First-principles data

Task: estimate the MACE-MPA-0 (machine-learned potential) result for Zr2CrAu [P4/mmm].
Answer: VRH shear modulus G 30.18 GPa, E_VRH 82.57 GPa, single-crystal elastic constant C11 160.3 GPa, single-crystal elastic constant C12 61.95 GPa, single-crystal elastic constant C13 93.86 GPa and single-crystal elastic constant C33 118.3 GPa

Task: estimate the PET-OMAD-S (machine-learned potential) result for Ca3Cu4In2 [C2/m, no. 12].
Answer: VRH shear modulus G 19.77 GPa, E_VRH 52.85 GPa, VRH Poisson's ratio 0.337, vL (polycrystal) 3.894 km/s, transverse wave speed cT in a polycrystalline solid 1.933 km/s and θD from elastic constants 233.9 K

Task: estimate the MACE-MPA-0 (machine-learned potential) result for CaS2 [C2/c].
Answer: VRH shear modulus G 21.59 GPa, E_VRH 56.23 GPa, VRH Poisson's ratio 0.302, vL (polycrystal) 5.471 km/s, transverse wave speed cT in a polycrystalline solid 2.914 km/s and θD from elastic constants 342.4 K

Q: What does rev-vdW-DF2 give for Li2N2C2SO [Pm, no. 6]?
A: The VRH shear modulus G is 10.51 GPa, the E_VRH is 27.13 GPa, the VRH Poisson's ratio is 0.291, the vL (polycrystal) is 4.756 km/s and the transverse wave speed cT in a polycrystalline solid is 2.583 km/s.

Q: What does rev-vdW-DF2 give for Mo2SSe3 [P3m1, no. 156]?
A: The VRH shear modulus G is 36.80 GPa, the E_VRH is 89.21 GPa, the single-crystal elastic constant C11 is 187.8 GPa, the single-crystal elastic constant C12 is 44.77 GPa and the single-crystal elastic constant C13 is 11.94 GPa.

Task: estimate the PET-OMat-S (machine-learned potential) result for PdAu2In6 [C2/m] (C2/m order).
Answer: VRH shear modulus G 23.05 GPa, E_VRH 61.02 GPa, frequency of the highest optical mode at Γ in the computed cell 153.7 cm⁻¹, ΔE relative to the Immm configuration 1.306 meV/atom, VRH Poisson's ratio 0.324 and vL (polycrystal) 3.111 km/s

Q: What does BEEF-vdW give for zinc bromide (ZnBr2) [P-3m1, no. 164]?
A: The VRH shear modulus G is 6.14 GPa, the E_VRH is 16.57 GPa, the single-crystal elastic constant C11 is 46.34 GPa, the single-crystal elastic constant C12 is 29.24 GPa and the single-crystal elastic constant C13 is 5.66 GPa.

Task: estimate the MEAM (force field) result for MoPd8 [I4/mmm, no. 139].
Answer: VRH shear modulus G 55.82 GPa, E_VRH 153.8 GPa, single-crystal elastic constant C11 302.8 GPa, single-crystal elastic constant C12 139.1 GPa, single-crystal elastic constant C13 187.9 GPa and single-crystal elastic constant C33 250.2 GPa

Task: estimate the SevenNet-l3i5 (machine-learned potential) result for NbCo8 [I4/mmm].
Answer: VRH shear modulus G 73.38 GPa, E_VRH 195.1 GPa, single-crystal elastic constant C11 312.7 GPa, single-crystal elastic constant C12 73.94 GPa, single-crystal elastic constant C13 170.8 GPa and single-crystal elastic constant C33 270.0 GPa

Task: estimate the PET-OMat-S (machine-learned potential) result for LaGaWO6 [P312, no. 149].
Answer: VRH shear modulus G 51.99 GPa, E_VRH 138.0 GPa, single-crystal elastic constant C11 239.1 GPa, single-crystal elastic constant C12 115.8 GPa, single-crystal elastic constant C13 89.44 GPa and single-crystal elastic constant C33 162.9 GPa

Task: estimate the MACE-MPA-0 (machine-learned potential) result for Lu2AlNbO7 [Cm, no. 8].
Answer: VRH shear modulus G 48.00 GPa, E_VRH 127.0 GPa, VRH Poisson's ratio 0.323, vL (polycrystal) 5.485 km/s, transverse wave speed cT in a polycrystalline solid 2.805 km/s and θD from elastic constants 384.6 K

Q: What does rVV10 give for Pb3GeSe4 [R-3m, no. 166]?
A: The VRH shear modulus G is 13.18 GPa, the E_VRH is 33.99 GPa, the frequency of the highest optical mode at Γ in the computed cell is 201.9 cm⁻¹, the ΔE relative to the Pm configuration is -4.970 meV/atom and the VRH Poisson's ratio is 0.290.

Task: estimate the PET-OMat-S (machine-learned potential) result for V2MoSi2 [P4/mbm, no. 127].
Answer: VRH shear modulus G 104.5 GPa, E_VRH 266.0 GPa, single-crystal elastic constant C11 340.2 GPa, single-crystal elastic constant C12 161.5 GPa, single-crystal elastic constant C13 128.7 GPa and single-crystal elastic constant C33 259.4 GPa

Task: estimate the PET-MAD-S 1.6 (machine-learned potential) result for Sr2LiAuP2 [Pmm2, no. 25].
Answer: VRH shear modulus G 34.35 GPa, E_VRH 84.64 GPa, VRH Poisson's ratio 0.232, vL (polycrystal) 4.297 km/s, transverse wave speed cT in a polycrystalline solid 2.538 km/s and θD from elastic constants 294.8 K

Q: What does HSE06 give for KHgCl3 [Pm-3m, no. 221]?
A: The VRH shear modulus G is 10.34 GPa, the E_VRH is 28.07 GPa, the single-crystal elastic constant C11 is 53.07 GPa, the single-crystal elastic constant C12 is 22.47 GPa, the single-crystal elastic constant C44 is 7.92 GPa and the VRH Poisson's ratio is 0.357.

Q: What does MACE-MPA-0 (machine-learned potential) give for Y3MnAl3Sn2 [P-62m]?
A: The VRH shear modulus G is 43.66 GPa, the E_VRH is 109.6 GPa, the single-crystal elastic constant C11 is 111.1 GPa, the single-crystal elastic constant C12 is 47.02 GPa, the single-crystal elastic constant C13 is 53.40 GPa and the single-crystal elastic constant C33 is 150.1 GPa.

Q: What does EAM (force field) give for C15 TiCo2 [Fd-3m, no. 227]?
A: The VRH shear modulus G is 67.61 GPa, the E_VRH is 177.6 GPa, the single-crystal elastic constant C11 is 229.3 GPa, the single-crystal elastic constant C12 is 123.0 GPa, the single-crystal elastic constant C44 is 79.42 GPa and the VRH Poisson's ratio is 0.313.

Task: estimate the PET-OMat-S (machine-learned potential) result for MnCo2Ga3 [P4/mmm].
Answer: VRH shear modulus G 65.91 GPa, E_VRH 171.4 GPa, single-crystal elastic constant C11 238.5 GPa, single-crystal elastic constant C12 82.64 GPa, single-crystal elastic constant C13 120.5 GPa and single-crystal elastic constant C33 168.4 GPa

Task: estimate the r2SCAN result for Pt2Pd3Ni3 [Pmmm, no. 47] (with the lattice vectors of Fe2Pd3Ni3) (remark: doubtful).
Answer: VRH shear modulus G 101.0 GPa, E_VRH 271.6 GPa, VRH Poisson's ratio 0.344, vL (polycrystal) 5.420 km/s, transverse wave speed cT in a polycrystalline solid 2.640 km/s and θD from elastic constants 378.7 K

Task: estimate the MACE-MPA-0 (machine-learned potential) result for Y2SeH4 [R-3m, no. 166].
Answer: VRH shear modulus G 56.48 GPa, E_VRH 135.6 GPa, single-crystal elastic constant C11 172.0 GPa, single-crystal elastic constant C12 45.40 GPa, single-crystal elastic constant C13 21.66 GPa and single-crystal elastic constant C33 160.4 GPa

Q: What does MACE-MPA-0 (machine-learned potential) give for Co4RhAl5 [P4/mmm, no. 123]?
A: The VRH shear modulus G is 111.8 GPa, the E_VRH is 280.9 GPa, the single-crystal elastic constant C11 is 314.3 GPa, the single-crystal elastic constant C12 is 128.6 GPa, the single-crystal elastic constant C13 is 135.1 GPa and the single-crystal elastic constant C33 is 299.2 GPa.

Q: What does PBEsol give for VSnO4 [Pmn21]?
A: The VRH shear modulus G is 44.30 GPa, the E_VRH is 109.2 GPa, the maximum spin magnetic moment on a single atom is 0.866 μ_B, the VRH Poisson's ratio is 0.232, the vL (polycrystal) is 4.878 km/s and the transverse wave speed cT in a polycrystalline solid is 2.882 km/s.

Task: estimate the SevenNet-l3i5 (machine-learned potential) result for SrHgS2O8 [R-3, no. 148].
Answer: VRH shear modulus G 11.45 GPa, E_VRH 31.93 GPa, single-crystal elastic constant C11 81.39 GPa, single-crystal elastic constant C12 47.36 GPa, single-crystal elastic constant C13 37.18 GPa and single-crystal elastic constant C33 59.08 GPa

Q: What does PET-OMat-S (machine-learned potential) give for In6GaAlN8 [P3m1, no. 156]?
A: The VRH shear modulus G is 63.77 GPa, the E_VRH is 164.8 GPa, the single-crystal elastic constant C11 is 222.2 GPa, the single-crystal elastic constant C12 is 98.12 GPa, the single-crystal elastic constant C13 is 76.96 GPa and the single-crystal elastic constant C33 is 240.8 GPa.